Calculations on Na4ScSbO6 (C2) with r²SCAN yield a c_v at 298 K of 0.673 kJ/(kg K).